Computed values

r²SCAN gives AgMgScY [F-43m] a formation enthalpy of -0.1 eV/atom.
r²SCAN+U predicts that CaNiCoF6 [P42nm] has a formation enthalpy of -2.9 eV/atom.